{"formula": "TaAu4Zn5", "sg": "P4/mmm", "xc": "r2SCAN meta-GGA", "absorption cross section per unit volume of a small sphere in water from 400 to 700 nm [μm²/μm³]": 16, "absorption cross section per unit volume of a small sphere in water from 700 to 1350 nm [μm²/μm³]": 3.8}
{"formula": "BaIrB", "sg": "Cmce", "xc": "r2SCAN meta-GGA", "absorption cross section per unit volume of a small sphere in water from 400 to 700 nm [μm²/μm³]": 16, "absorption cross section per unit volume of a small sphere in water from 700 to 1350 nm [μm²/μm³]": 6.1}
{"formula": "VRu2Rh8", "sg": "C2/m", "xc": "r2SCAN meta-GGA", "absorption cross section per unit volume of a small sphere in water from 400 to 700 nm [μm²/μm³]": 5.7, "absorption cross section per unit volume of a small sphere in water from 700 to 1350 nm [μm²/μm³]": 1.6}
{"formula": "AuSbSe", "sg": "Pmn2_1", "xc": "r2SCAN+rVV10", "absorption cross section per unit volume of a small sphere in water from 400 to 700 nm [μm²/μm³]": 15, "absorption cross section per unit volume of a small sphere in water from 700 to 1350 nm [μm²/μm³]": 3.6}
{"formula": "β-PaH3", "xc": "r2SCAN meta-GGA", "absorption cross section per unit volume of a small sphere in water from 400 to 700 nm [μm²/μm³]": 21, "absorption cross section per unit volume of a small sphere in water from 700 to 1350 nm [μm²/μm³]": 11}
{"formula": "Ba3InSn8", "sg": "P3m1", "xc": "r2SCAN meta-GGA", "absorption cross section per unit volume of a small sphere in water from 400 to 700 nm [μm²/μm³]": 13, "absorption cross section per unit volume of a small sphere in water from 700 to 1350 nm [μm²/μm³]": 3.1}
{"formula": "SrCaAgGa", "sg": "F-43m", "xc": "r2SCAN meta-GGA", "absorption cross section per unit volume of a small sphere in water from 400 to 700 nm [μm²/μm³]": 29, "absorption cross section per unit volume of a small sphere in water from 700 to 1350 nm [μm²/μm³]": 11}
{"formula": "Hf6Ni7Ga16", "sg": "Fm-3m", "xc": "r2SCAN meta-GGA", "absorption cross section per unit volume of a small sphere in water from 400 to 700 nm [μm²/μm³]": 13, "absorption cross section per unit volume of a small sphere in water from 700 to 1350 nm [μm²/μm³]": 3.9}
{"formula": "LaMgIr", "sg": "Pnma", "xc": "r2SCAN meta-GGA", "absorption cross section per unit volume of a small sphere in water from 400 to 700 nm [μm²/μm³]": 14, "absorption cross section per unit volume of a small sphere in water from 700 to 1350 nm [μm²/μm³]": 5.8}
{"formula": "Sr2Pt3Zn6", "sg": "P-62m", "xc": "r2SCAN meta-GGA", "absorption cross section per unit volume of a small sphere in water from 400 to 700 nm [μm²/μm³]": 22, "absorption cross section per unit volume of a small sphere in water from 700 to 1350 nm [μm²/μm³]": 4.4}
{"formula": "SrCaLa2", "sg": "R3m", "xc": "r2SCAN meta-GGA", "absorption cross section per unit volume of a small sphere in water from 400 to 700 nm [μm²/μm³]": 28, "absorption cross section per unit volume of a small sphere in water from 700 to 1350 nm [μm²/μm³]": 5.9}
{"formula": "η-Ta2N3", "sg": "Pnma", "xc": "r2SCAN meta-GGA", "absorption cross section per unit volume of a small sphere in water from 400 to 700 nm [μm²/μm³]": 7.8, "absorption cross section per unit volume of a small sphere in water from 700 to 1350 nm [μm²/μm³]": 3.1}